1. amorphous mixed oxide of indium, gallium and zinc in the atomic proportions 1:3:2, O atom (bonded to 2 Ga and 2 Zn; 3.01 Å from the defect) at interstitial H (charge -1; as a hydroxyl; nearest metals Zn at 2.4 Å, In at 2.7 Å, In at 2.8 Å, Ga at 2.8 Å and Ga at 3.0 Å): r2SCAN (remark: not checked against measurements; a learned potential made the glass; it may ionize in a larger cell; metals trap two of the electrons, and in HSE06 such forms are almost never as stable as charge +1; without the cell's charged background, about 0.2 eV higher per unit of positive charge; with the core hole its sign may differ) initial-state ΔBE(O 1s) vs. the O mean in the defect-free film 0.26 eV, O 1s BE shift (initial state only, same atom, defective minus pristine) 0.13 eV
2. Si3Ge (space group P-4m2) in which Sb replaces 2.08% of the Ge atoms (2.5×10²⁰ cm⁻³), non-SOC calculation, ordered alloy host at its undoped r2SCAN lattice constants, periodic neutral impurity array: LAK on r²SCAN geometries (remark: the same calculation in HSE06 missed its lab check; the sampled k-points may miss some valleys) E_F − E_VBM 1.121 eV, electron optical effective mass 0.448 m_e, unscreened plasma frequency 0.879 eV
3. cation-codoped polar orthorhombic HfO2 containing La (6.25% of cation sites) and Nb (6.25% of cation sites), biaxially strained (-2%) (001) film, one Hf28La2Nb2O64 special quasi-random supercell, monodomain state, direction 1 the long axis and direction 3 the polar axis, with P measured from fluorite: PBEsol (remark: not checked against measurements) elastic stiffness coefficient c44 (Voigt notation) 87 GPa, elastic stiffness coefficient c55 (Voigt notation) 92 GPa, elastic stiffness coefficient c66 (Voigt notation) 138 GPa
4. the reaction Al(acac)(CH3)* → Al(acac)* + CH3* on Mo(111), acac: acetylacetonate: harmonic transition-state theory on RPBE//rev-vdW-DF2 log10 k_fwd (s⁻¹) at 200 °C 5.4, log10 k_fwd (s⁻¹) at 300 °C 6.7, log10 k_fwd (s⁻¹) at 400 °C 7.7, log10 k_b (s⁻¹ per site, unit coverages) at 300 °C 8.0
5. CF3 adsorbed on hydroxylated α-cristobalite SiO2(101) with 4.9 single Si–OH groups per nm², molecular adsorption, coverage 0.61 nm⁻²: HSE06-D3//r²SCAN+rVV10 (remark: the same calculation in r2SCAN+rVV10 missed its lab check; at best metastable, as a reacted form is lower in r2SCAN+rVV10) adsorption energy (negative if bound) -0.20 eV
6. an extra Al atom in amorphous Si4O5N2, charge 0, mean over cells' lowest sites: DD-PBE0 on r²SCAN geometries (remark: not checked against measurements; a learned potential made the glass; charge or spin leaves the guest in some cells) incorporation energy relative to an isolated Al atom -3.22 eV
7. gas-phase reaction MoCp(allyl)(CO)2 + NH3 → MoCp(NH2)(CO)2 + propene: transition-state theory on CCSD(T)//PBE0-D3(BJ) (remark: not checked against measurements; the barrier from the reactants' complex may be much higher) log10 of the pseudo-first-order rate coefficient (s⁻¹) at 200 °C under 100 Pa of the co-reactant -12.1, log10 of the pseudo-first-order rate coefficient (s⁻¹) at 300 °C under 100 Pa of the co-reactant -9.5, log10 of the pseudo-first-order rate coefficient (s⁻¹) at 400 °C under 100 Pa of the co-reactant -7.7
8. w-AlN with mutually compensating cation and nitrogen vacancies (4.17% and 4.17% of the respective sublattices), Al46N46 cell relaxed to zero stress, spatially uniform P reversal passing through the layered hexagonal configuration: r2SCAN (remark: not checked against measurements) transition-state energy for polarization switching, relative to the initial polar state 150.0 meV per formula unit, ΔE between final and initial polarization states, E_final − E_initial, with dopants kept on their original sites -0.1 meV per formula unit
9. initially bare GaN(10-10), after adsorbing 2.0 F per nm², reaction F(g) → F(surface), 0.99 nm² cell: HSE06//r²SCAN+rVV10 (remark: not checked against measurements) average reaction energy from zero to this coverage -3.66 eV
10. magnesium monoxide (MgO) (Fm-3m, no. 225), substitutional Sr on the Mg site, charge state 0, defect concentration 1×10²⁰ cm⁻³, T = 300 K, within the RTA: HSE06 (partly with r²SCAN force constants) + T-matrix and Boltzmann transport (remark: the same calculation in r2SCAN missed its lab check) phonon frequency at 50% cumulative lattice thermal conductivity 6.1 THz, phonon mean free path (MFP) at which cumulative κ reaches 50% of the total 27 nm
11. bare W(110), reaction MoO2Cl2 → MoO2Cl* + Cl* at a full inhibitor layer of butylphosphonic acid (bound by BuPO3H2 → PC4H10O3* + ½ H2; 5.4 per nm²), less one molecule per cell,, 1.48 nm² cell, gas at 10 Pa: transition-state theory on r²SCAN+rVV10 (remark: not checked against measurements; from a constrained structure, not a true saddle; other bonds change too; the adsorbed precursor is ionized, so this holds only at about one per cell; the inhibitors move aside, over an unknown barrier; the reference layer relaxed to a lower form; the top may be a constrained point on the way into the layer; with estimated vibrations) log10 of the net rate per site in s⁻¹ at 250 °C, ignoring competing reactions 3.8, log10 of the net rate per site in s⁻¹ at 400 °C, ignoring competing reactions 3.5, log10 of the net rate per site in s⁻¹ at 550 °C, ignoring competing reactions 2.7
12. amorphous mixed oxide of indium, gallium and zinc in the atomic proportions 2:1:1, Ga atom (bonded to 4 O at 1.83 to 1.89 Å) (the 3rd highest in coupling of 3 such), quenched structure 6, no defects: r²SCAN with semicore states (remark: such values missed their lab check; a learned potential made the glass) ⁷¹Ga QCC (C_Q) 10.5 MHz
13. gas-phase dissociative electron attachment e⁻ + nHexNH2 → CH3CH2CH2CH2CH2CHNH2⁻ + H, parent molecule: hexylamine: PBE0-D3(BJ)//ωB97X-D3(BJ) (remark: not checked against measurements) E_th (thermochemical, 0 K) 4.12 eV
14. diffusion of subsurface O toward the Si-terminated CoSi2(111) surface, 2.0 O/nm², most stable site at 2.58–5.16 Å depth → most stable site at depth ≤ 2.58 Å: r²SCAN+rVV10 + harmonic transition-state theory on rescaled rev-vdW-DF2 geometries and vibrations (remark: not checked against measurements; the thin clean slab is slightly more stable with its upper planes slid) log10 k (k in s⁻¹) at 200 °C 2.3, log10 k (k in s⁻¹) at 300 °C 4.2, log10 k (k in s⁻¹) at 400 °C 5.5
15. amorphous mixed oxide of indium, gallium and zinc in the atomic proportions 3:1:2, Zn atom (bonded to 4 O at 1.90 to 2.03 Å), quenched structure 1, no defects: HSE06 on r²SCAN geometries (remark: such values missed their lab check; a learned potential made the glass) ⁶⁷Zn quadrupole coupling constant (C_Q) 35.1 MHz
16. isolated system of one neutral niobium atom and one neutral thallium atom, lowest state found, referenced to the free atoms: scalar-relativistic CCSD(T) (remark: not checked against measurements) interaction potential at an internuclear distance of 1 Å 283.1 eV
17. (11-20) surface of α-AlF3, reaction Al* + PMe3(g) → Al(PMe3)* at a top Al atom (originally bonded to 5 F), surface area of 1.39 nm² per cell: ωB97M-V//r²SCAN+rVV10 (remark: not checked against measurements) reaction energy for uptake of the ligand -1.70 eV
18. baddeleyite-type hafnium dioxide, substitutional Cu on the Hf site, charge 0, spin 1/2, about C1 symmetry, nucleus: O with 3 Hf at 2.06 to 2.16 Å and 1 O at 2.35 Å, 2.35 Å from the atom with the most spin: PBEsol on HSE06 geometries (remark: a lower, rearranged state exists) ¹⁷O isotropic hyperfine coupling constant -25.3 MHz, ¹⁷O dipolar hyperfine coupling T (A∥ = a_iso + 2T) -37.2 MHz, nuclear quadrupole coupling constant of ¹⁷O -3.32 MHz, N↑ − N↓ in the atom's Voronoi cell 0.236 electrons
19. oxygen vacancy (V_O) close to the interface between amorphous HfO2 and amorphous InGa3Zn2O8, 2.6 Å into the amorphous InGa3Zn2O8 from interface 2, total charge +2, reaction: H in the O vacancy + H on a nearby anion → the vacancy + H2: HSE06 + transition-state theory with a kT/h prefactor (remark: one path at one site in one model; the reactants have a lower arrangement; not checked against measurements) log10 k_f (k_f in s⁻¹, ZPE-corrected) at 125 °C 7.0, log10 k_f (k_f in s⁻¹, ZPE-corrected) at 400 °C 9.6
20. wz-CoO(0001) with 5.7 bridging OH nm⁻², as a model of the native oxide on cobalt, reaction RuCp2 → C10H9Ru* + H* (by C-H scission, and then H2O leaves to the gas, taking the surface's OH with it; RuCp2 = bis(cyclopentadienyl)ruthenium), A = 1.40 nm² per cell: r²SCAN+rVV10 (remark: not checked against measurements) reaction energy with the products still adsorbed, referenced to the separated reactants -0.54 eV, reaction energy from the separated reactants to the separated products 0.54 eV, desorption energy E_des of the gas-phase product 1.08 eV
21. interstitial hydrogen at an asymmetric 70° grain boundary in hexagonal close-packed ruthenium, boundary planes (10 -6 -4 1)/(8 -6 -2 -9), site no. 80 of 112 in order of increasing energy from a machine-learning potential, 0.99 solutes per nm²: PBEsol (remark: not checked against measurements) impurity segregation energy from the most stable site in the ruthenium bulk (negative if the impurity is bound) 0.41 eV
22. clean (111) facet of Cu, reaction [C5H7O2]* + HfCpCl3 → Cl* + [C5H7O2]Hf(C5H5)Cl2* (HfCpCl3 = trichloro(cyclopentadienyl)hafnium) at a full inhibitor layer of acetylacetone (enol) (bound by Hacac → C5H7O2* + ½ H2; 2.7 per nm²), A = 1.48 nm² per cell: rev-vdW-DF2//r²SCAN+rVV10 (remark: not checked against measurements; from a constrained structure, not a true saddle; the top may be a constrained point on the way into the layer) apparent activation energy relative to the separated reactants 0.13 eV
23. gaseous GeMe3(NSi2H6), name: (disilylamino)trimethylgermane: r²SCAN-D4//ωB97X-D3(BJ) (remark: not checked against measurements) vertical ionisation energy (VIE) 8.50 eV, first adiabatic ionization energy 8.16 eV
24. wurtzite cadmium(II) selenide (P63mc, no. 186), substitutional Sb on the Cd site: HSE06 d_min(Sb–Se), q = +2 2.63 Å, Δr(Sb) from the lattice site, q = +2 0.01 Å, d_min(Sb–Se), q = +1 2.72 Å, Δr(Sb) from the lattice site, q = +1 0.04 Å